Computed values

At the r2SCAN meta-GGA level, monoclinic BaO9TeW2 (P2_1, monoclinic) shows an electronic permittivity of 4.16, a lowest optical vibration at Γ of 44 cm⁻¹, a highest vibration at Γ, with the longitudinal shift of 954 cm⁻¹ and a mean frequency of the polar vibrations of 92 cm⁻¹.

According to DFT (PBEsol), cubic HgInMgY (F-43m, cubic) has a computed band gap of 0.00 eV.